Simulation summary

## TaRh2Zn [I4/mmm]
PBEsol results
Debye temperature derived from elastic moduli: 361.5 K

## Ba3La [I4/mmm]
PBEsol results
Debye temperature derived from elastic moduli: 121.0 K

## NbPt3 [P4/mmm]
PBEsol results
Debye temperature derived from elastic moduli: 318.6 K

## WMoRu4Ag2 [Amm2]
PBEsol results
Debye temperature derived from elastic moduli: 347.2 K

## K2MnH5 [P4/mmm]
PET-OMat-S (machine-learned potential) results
remark: not the ground state
Debye temperature derived from elastic moduli: 402.6 K

## HfMnIrRh [F-43m]
PBEsol results
Debye temperature derived from elastic moduli: 291.1 K

## InGa4P2Sb3 [I-4m2]
r2SCAN results
Debye temperature derived from elastic moduli: 294.4 K

## CdCN2 (cadmium cyanamide) [I-4m2]
PBEsol results
Debye temperature derived from elastic moduli: 209.8 K